compound & space group & case & functional & remark & result \\
\hline
Mo & Im-3m & random distribution of Mg on the Mo sublattice, N$_{defects}$/N$_{sites}$ = 3.0/100 & LDA on PBEsol geometries & - & density of states at the Fermi level 0.54 states/(eV atom) \\
amorphous indium-zinc oxide (1:1 In:Zn) & - & O atom (bonded to 3 In and 1 Zn; to 2 In and 2 Zn without the defect; 3.58 Å from the defect) at an O vacancy with one H 4.2 Å away (charge +1; as H on metal; the missing O was bonded to 3 In and 1 Zn; the metals nearest to the vacant site are In at 2.0 Å, In at 2.3 Å, In at 2.5 Å, Zn at 2.6 Å and Zn at 2.6 Å) & DFT-r2SCAN & such values missed their lab check; a learned potential made the glass & nuclear quadrupole coupling constant C_Q of ¹⁷O -1.21 MHz; asymmetry parameter of the nuclear quadrupole interaction 0.85 \\
polar orthorhombic Pca21 phase of ZrO$_2$ in which aluminum replaces 6.25% of the cations, filling consecutive cation planes normal to c one at a time, and 1.56% of the oxygen atoms are removed for charge balance & - & at zero stress, Zr$_{30}$Al$_2$O$_{63}$ supercell without domain walls, tensor axes: 1 long axis, 3 along P (P = 0 in fluorite) & DFT-PBEsol & not checked against measurements & 33 component of the piezoelectric stress tensor e -1.41 C/m²; 31 component of the piezoelectric stress tensor e -1.68 C/m²; 32 component of the piezoelectric stress tensor e -1.63 C/m²; 15 component of the piezoelectric stress tensor e -0.25 C/m²; 24 component of the piezoelectric stress tensor e 0.76 C/m² \\
Ni$_2$Si & Pnma & Co impurity, chemical-potential range limited by precipitation of the pure elements or by vacancies forming spontaneously, without other compounds as competing phases & RPBE on r2SCAN geometries & not checked against measurements & equilibrium interstitial diffusion activation energy Q in the Ni-rich limit, measured from its lowest-energy site 3.33 eV; equilibrium interstitial diffusion activation energy Q in the Si-rich limit, measured from its lowest-energy site 4.10 eV \\
alpha-quartz SiO2 & P3221 & C on O's site next to interstitial K, net spin 2 μB at charge +1 and 1 μB at charge 0, in a metastable form at charge 0 & HISS & such barriers missed their lab check, and real ones can be far lower & E$_b$,n (classical, CC diagram, q = +1 before capture) 1.92 eV; nonradiative electron capture barrier in the Marcus approximation, charge state +1 before capture 1.49 eV \\
transition state no. 3 for Si-N bond cleavage of the silicon nitride cluster model SiF$_3$-N(SiH$_3$)$_2$ by aqueous H$_3$O⁺-assisted acid hydrolysis & - & 1 further explicit water, etchant at 1 mol/L, associative path; at this point: Si-N breaks and H transfer & ωB97M-V/SMD//B3LYP-D4 & - & WBI of the Si–N bond to the leaving group 0.16; intrinsic atomic orbital (IAO) charge on the Si center 2.10 e; IAO partial charge of the leaving nitrogen atom -1.15 e \\
organosilica glass (SiCOH) with equimolar CH3 and Si (model composition Si$_{22}$C$_{22}$O$_{33}$H$_{66}$) & - & one NO molecule & rev-vdW-DF2 on r2SCAN+rVV10 geometries & not checked against measurements; the glass is a bond-switching model; the search can miss sites where the gas takes an electron or reacts; in some cells the gas only turns or shifts at the saddle, or the barrier is only a lower bound for its path, or a lower path may be missing, or what the saddle joins is unconfirmed, or the top is approximate, as no saddle converged, or one of the path's saddles is unconfirmed, so the barrier may be too low & energy barrier for permeation from the gas phase to the highest saddle point on the most favourable path through the glass, median across 5 simulation cells 0.13 eV; diffusion energy barrier ΔE$_{diff}$ (top of the easiest pathway through the glass, with the lowest-energy site as zero), median value for 5 cells 0.39 eV \\
ordered In$_{0.5}$Al$_{0.5}$P & P-4m2 & Rh$_{\mathrm{In}}$ center, best-case growth conditions for incorporation, μ_Rh = -1.3 eV and μ_In = -0.3 eV with the elemental standard states as zero & r2SCAN with HSE06 band edges & an unsure finite-size correction; not checked against measurements & formation energy in the -3 charge state with the Fermi level at the valence band maximum 8.53 eV \\
a shorted capacitor of polar (Pca21) Hf0.5Zr0.5O2 (001) between Ta-ended TaN(111) electrodes & - & 8 cation planes thick, ordered alloy, rock-salt TaN strained to fit the film, abrupt single-domain model, polarization counted from cubic fluorite, with 1/2 F added for each outermost cation at its top interface & PBEsol on r2SCAN+rVV10 geometries & not checked against measurements; an electrode reconstructed; such voltages were far off in lab checks, mostly with the wrong sign & built-in potential difference at zero D field (electron SBH, top minus bottom) -0.25 V \\
(100)-oriented silicon with 13.5 × 10¹⁴ chlorine atoms/cm² added to its bare p(2×2) asymmetric-dimer surface & - & one impact of a neutral 25 eV Ar atom, 0 K slab, normal-incidence trajectory whose line lies 1.76 Å from Cl 2.7 Å under the top and 1.50 Å from Si 7.7 Å under the top, taken at the projectile's force maximum & PBEsol on r2SCAN geometries & not checked against measurements; one trajectory, not a mean & potential energy U, with U = 0 for the slab at rest and the projectile infinitely far away 12.26 eV \\
B_i near the SiO$_2$/Si$_3$N$_4$ interface & - & 1.1 Å into the amorphous Si3N4 from interface 2, bonded to 1 N + 2 O at charge +3, bonded to 1 N + 1 O + 1 Si at charge -1 & DFT-HSE06 & one site in one model; a metastable level; includes a wider rearrangement of the stack; not converged with the cell's size; this method missed its lab check; includes rebonding & Franck–Condon (vertical) transition level from charge 0 to -1, above E$_v$ of a-Si$_3$N$_4$ 4.16 eV; Franck-Condon relaxation energy in charge state -1 after the vertical transition from 0 3.12 eV; configuration coordinate displacement ΔQ for the 0/-1 transition 16.0 amu^½ Å \\
magnesium-containing Σ = 3 (111)[1-10] symmetrical tilt (coherent twin) boundary in face-centred cubic Rh & - & 1.33 solute atoms/nm² & RPBE & the same calculation in r2SCAN missed its lab check & segregation energy at the most favorable segregation site, referenced to the lowest-energy bulk Rh site (negative means segregation is favorable) -0.08 eV \\
a single Cl adatom on bare TaC(100) & - & - & transition-state theory on r2SCAN+rVV10 & this method missed its lab check on barriers & per-path rate constant for hopping in the lowest-barrier direction at 25 °C 3500 s⁻¹; per-path rate constant for hopping in the lowest-barrier direction at 100 °C 210000 s⁻¹; per-path rate constant for hopping in the lowest-barrier direction at 250 °C 2.3e+07 s⁻¹; per-path rate constant for hopping in the lowest-barrier direction at 400 °C 3.2e+08 s⁻¹ \\
freestanding Hf$_{0.5}$Zr$_{0.5}$O$_2$ membrane with (110) faces and 6 cation layers, derived from the tetragonal P42/nmc polymorph & - & Miller indices w.r.t. a = 3.6, b = 3.6, c = 5.2 Å, alternating Hf/Zr planes, 1×(3O→2N) per face, 26 Å² cell & HSE06 on r2SCAN+rVV10 geometries & not checked against measurements; it may have no barrier to the lower form; only metastable & surface energy σ (mean of both faces, relative to the crystal and free NH3 and H2O at 0 K) 4.6 J m-2; relative energy (references: monoclinic P21/c bulk, free NH$_3$ and free H$_2$O, 0 K) 1391.3 meV per cation; magnitude of the vacuum-level step across the film 1.74 eV \\
clean GaSb (110) & - & reaction Sb(CH3)3(g) → Sb(CH3)2* + CH3* (dissociative adsorption; Sb(CH3)2 goes to the Sb atom and CH3 to the Ga atom) at two bonded surface atoms (bare Ga and bare Sb), 1.58 nm² supercell & transition-state theory on r2SCAN+rVV10 & this method missed its lab check on barriers; a higher saddle may lie on the way & log10 of the gas-surface reaction rate in s⁻¹ per free site at a reactant gas pressure of 1 Torr and 400 °C -5.5; log10 of the gas-surface reaction rate in s⁻¹ per free site at a reactant gas pressure of 1 Torr and 550 °C -4.2; log10 of the gas-surface reaction rate in s⁻¹ per free site at a reactant gas pressure of 1 Torr and 700 °C -3.3; base-10 logarithm of the rate constant (s⁻¹) at 400 °C, with the adsorbed state as the initial state -0.6; base-10 logarithm of the rate constant (s⁻¹) at 550 °C, with the adsorbed state as the initial state 1.9; base-10 logarithm of the rate constant (s⁻¹) at 700 °C, with the adsorbed state as the initial state 3.7 \\
clean copper (111) surface & - & ordered monolayer of the phosphonic acid C2H7O3P (R-PO(OH)2 → RPO3H* + ½ H2, R = ethyl), packing density 5.21 molecules/nm², 2 per supercell & BEEF-vdW on rev-vdW-DF2 geometries & this kind of calculation missed its lab check; such changes were mostly too negative & work function change upon coating -0.95 eV \\
Cl/Si$_{0.5}$Ge$_{0.5}$(100)-p(2×2) (buckled dimers) at 9.8 Cl nm⁻², from the clean surface & - & reaction Cl(g) → Cl(surface), 1.23 nm² supercell & RPBE//r2SCAN+rVV10 & r2SCAN+rVV10 missed its lab check on metals; a rebuilt layer, which a real surface needn't reach; one random arrangement of the alloy & mean energy change of the reaction on going from zero to this coverage -3.02 eV \\
Cl/4H-SiC(11-20) at 11.2 Cl per nm², starting from the bare surface & - & 1.07 nm² supercell & r2SCAN+rVV10 & a rebuilt layer, which a real surface needn't reach; this method missed its lab check on level shifts & HOMO level of the slab's upper half relative to vacuum -5.47 eV; conduction band edge of the slab's upper half on the absolute (vacuum) scale -4.46 eV \\
amorphous In-Ga-Zn-O (In:Ga:Zn = 1:3:2) & - & O atom (neighbours Zn at 1.93 Å (which has 5 O), Ga at 1.94 Å (3 O), Zn at 2.10 Å (4 O), Zn at 2.10 Å (4 O); 3.27 Å from the defect) at an O vacancy (charge 0; the missing O was bonded to 2 Ga and 2 Zn; nearest metals Zn at 1.5 Å, Ga at 1.5 Å, Zn at 2.3 Å, Ga at 2.3 Å and Ga at 3.5 Å) & LAK with a full core hole on r2SCAN geometries & such values missed their lab check; a learned potential made the glass & O K-edge NEXAFS onset shift referenced to the same atom without the defect -0.36 eV; O K-edge NEXAFS centroid shift referenced to the same atom without the defect 0.10 eV \\
In interstitial in a-CaMgSi$_2$O$_6$ & - & q = +1, midgap Fermi level, mean over the most stable site in each supercell & DD-PBE0 on r2SCAN geometries & not checked against measurements; a learned potential made the glass & E$_{sol}$ (ref. free In atom) -1.62 eV \\
Al2O3 on Si(001) & - & O atom (bonded to 3 Al at 1.85 to 1.96 Å; 2.8 Å from the defect's centre; 6.0 Å into the amorphous Al2O3 from the interface) at an O vacancy (charge 0; 3.8 Å into the amorphous Al2O3 from the interface) in a stack & r2SCAN ΔSCF on HSE06 geometries & atoms' shifts narrowly missed their lab check; one small model of the interface; includes a wider rearrangement of the stack & O 1s BE shift (reference: mean peak position inside the amorphous Al$_2$O$_3$, defect absent) 0.81 eV \\
amorphous In-Ga-Zn-O (In:Ga:Zn = 1:2:1) & - & O atom (bonded to 1 In, 1 Ga and 1 Zn; 3.17 Å from the defect) at interstitial H (charge -1; as a hydroxyl; nearest metals Zn at 2.2 Å, Ga at 2.2 Å, In at 2.7 Å, Zn at 2.8 Å and Ga at 3.1 Å) & DFT-r2SCAN & not checked against measurements; a learned potential made the glass; metals trap two of the electrons, and in HSE06 such forms are almost never as stable as charge +1; without the cell's charged background, about 0.2 eV higher per unit of positive charge; with the core hole its sign may differ & O 1s binding energy shift without final-state effects, relative to the O average in the defect-free film -0.06 eV; initial-state oxygen 1s core-electron binding energy minus that of the same atom without the defect 0.27 eV \\
GaN & - & As$_{\mathrm{N}}$-Fe$_{\mathrm{Ga}}$ associate, charge -1, spin 2, about C1 symmetry, nucleus: Ga with 4 N at 1.91 to 1.96 Å, 3.15 Å from the atom with the most spin, mean of 2 alike & DFT-HSE06 & the isotropic part lacks core polarization & smallest-magnitude principal value of the ⁶⁹Ga hyperfine tensor 12.7 MHz; gallium-69 hyperfine parameter along the principal axis of second-strongest coupling 13.4 MHz; gallium-69 hyperfine parameter along the principal axis of strongest coupling 15.6 MHz \\
Ta$_2$C & P-3m1 & Au impurity, chemical-potential range limited by precipitation of the pure elements or by vacancies forming spontaneously, without other compounds as competing phases & DFT-r2SCAN & this method missed its lab check & activation energy for Ta-vacancy-mediated diffusion at equilibrium under Ta-rich conditions, referenced to the most stable site 7.78 eV; equilibrium activation energy Q for diffusion via Ta vacancies in the C-rich limit, measured from its lowest-energy site 6.68 eV \\